{"compound": "tetragonal ThOTe (001) covered by cubic NaBr (100)", "method": "r2SCAN+rVV10 with HSE06 band edges", "valence offset (film less substrate) [eV]": -1.76, "conduction offset (film less substrate) [eV]": 3.03}
{"compound": "cubic ZnS (110) covered by cubic AlSb (110)", "method": "r2SCAN+rVV10 with HSE06 band edges", "valence offset (film less substrate) [eV]": 1.47, "conduction offset (film less substrate) [eV]": -0.375}
{"compound": "orthorhombic YFeO3 (110) covered by hexagonal GaN (10-10)", "method": "r2SCAN+rVV10 with HSE06 band edges", "valence offset (film less substrate) [eV]": 0.826, "conduction offset (film less substrate) [eV]": 0.395}
{"compound": "rhombohedral NaErS2 (10-14) covered by cubic GaP (110)", "method": "r2SCAN+rVV10 with HSE06 band edges", "remark": "4f levels left out", "valence offset (film less substrate) [eV]": 1.32, "conduction offset (film less substrate) [eV]": 0.393}
{"compound": "monoclinic Zn3Mo2O9 (10-2) covered by cubic LiCl (100)", "method": "r2SCAN+rVV10 with HSE06 band edges", "valence offset (film less substrate) [eV]": -0.507, "conduction offset (film less substrate) [eV]": 2.98}
{"compound": "orthorhombic GeAsSe (001) covered by cubic MgS (100)", "method": "r2SCAN+rVV10 with HSE06 band edges", "valence offset (film less substrate) [eV]": 0.256, "conduction offset (film less substrate) [eV]": 1.81}
{"compound": "t-HfO2 (101) covered by rhombohedral Bi2Te2S (0001)", "method": "r2SCAN+rVV10 with HSE06 band edges", "valence offset (film less substrate) [eV]": 2.87, "conduction offset (film less substrate) [eV]": -3.20}
{"compound": "monoclinic AlNbO4 (110) covered by cubic BaF2 (110), lattice match 2", "method": "r2SCAN+rVV10 with HSE06 band edges", "valence offset (film less substrate) [eV]": -1.51, "conduction offset (film less substrate) [eV]": 2.21}
{"compound": "cubic Y2O3 (110) covered by cubic MgS (100)", "method": "r2SCAN+rVV10 with HSE06 band edges", "valence offset (film less substrate) [eV]": 1.25, "conduction offset (film less substrate) [eV]": -0.592}
{"compound": "SnSe (100) (Pnma) covered by cubic ZnTe (110)", "method": "r2SCAN+rVV10 with HSE06 band edges", "valence offset (film less substrate) [eV]": -0.611, "conduction offset (film less substrate) [eV]": 0.441}
{"compound": "rhombohedral RbTmO2 (10-14) covered by tetragonal Cs2HgO2 (101)", "method": "r2SCAN+rVV10 with HSE06 band edges", "remark": "4f levels left out", "valence offset (film less substrate) [eV]": -0.0923, "conduction offset (film less substrate) [eV]": -1.80}
{"compound": "P42/mnm ZnF2(101) on Pnma LaBO3(011)", "method": "r2SCAN+rVV10 with HSE06 band edges", "valence offset (film less substrate) [eV]": -2.37, "conduction offset (film less substrate) [eV]": -2.95}
{"compound": "tetragonal GeO2 (110) covered by cubic BaF2 (110)", "method": "r2SCAN+rVV10 with HSE06 band edges", "valence offset (film less substrate) [eV]": -1.35, "conduction offset (film less substrate) [eV]": 3.74}
{"compound": "cubic Ge (100) covered by orthorhombic PbCl2 (100)", "method": "r2SCAN+rVV10 with HSE06 band edges", "valence offset (film less substrate) [eV]": -2.85, "conduction offset (film less substrate) [eV]": 0.741}
{"compound": "Fm-3m ThO2(111) on P-3m1 Nd2O2Se(0001)", "method": "r2SCAN+rVV10 with HSE06 band edges", "remark": "4f levels left out", "valence offset (film less substrate) [eV]": -1.62, "conduction offset (film less substrate) [eV]": 1.43}
{"compound": "tetragonal SnO2 (110) covered by cubic LiBr (110)", "method": "r2SCAN+rVV10 with HSE06 band edges", "valence offset (film less substrate) [eV]": 0.784, "conduction offset (film less substrate) [eV]": 4.06}
{"compound": "hexagonal ZnO (10-10) covered by cubic Si (100), lattice match 4", "method": "r2SCAN+rVV10 with HSE06 band edges", "valence offset (film less substrate) [eV]": 2.42, "conduction offset (film less substrate) [eV]": 1.01, "lab value": "the interface of ZnO with Si: valence band offset 3.37 eV (Si's edge is the higher, film, B-doped hydrogenated microcrystalline Si on Al-doped ZnO, corrected for band bending, hard X-ray photoelectron spectroscopy)"}
{"compound": "tetragonal SrWO4 (001) covered by cubic SrTiO3 (100)", "method": "r2SCAN+rVV10 with HSE06 band edges", "valence offset (film less substrate) [eV]": 2.04, "conduction offset (film less substrate) [eV]": -0.572}
{"compound": "cubic antiperovskite Ca3PN (110) covered by orthorhombic perovskite YScO3 (001)", "method": "r2SCAN+rVV10 with HSE06 band edges", "valence offset (film less substrate) [eV]": -3.91, "conduction offset (film less substrate) [eV]": 0.773}
{"compound": "ferroelectric orthorhombic HfO2 (100) covered by cubic Ar (100)", "method": "r2SCAN+rVV10 with HSE06 band edges", "valence offset (film less substrate) [eV]": -2.52, "conduction offset (film less substrate) [eV]": 1.85}
{"compound": "cubic ScAuSn (110) covered by cubic ScPtSb (110)", "method": "r2SCAN+rVV10 with HSE06 band edges", "valence offset (film less substrate) [eV]": -0.126, "conduction offset (film less substrate) [eV]": 0.495}
{"compound": "trigonal HfS2 (0001) covered by tetragonal SnO2 (100)", "method": "r2SCAN+rVV10 with HSE06 band edges", "valence offset (film less substrate) [eV]": -2.05, "conduction offset (film less substrate) [eV]": -1.04}
{"compound": "tetragonal TeO2 (101) covered by cubic CuI (110)", "method": "r2SCAN+rVV10 with HSE06 band edges", "valence offset (film less substrate) [eV]": 2.25, "conduction offset (film less substrate) [eV]": 0.676}
{"compound": "hexagonal AlN (11-20) covered by cubic AlP (110)", "method": "r2SCAN+rVV10 with HSE06 band edges", "valence offset (film less substrate) [eV]": 1.48, "conduction offset (film less substrate) [eV]": -1.90}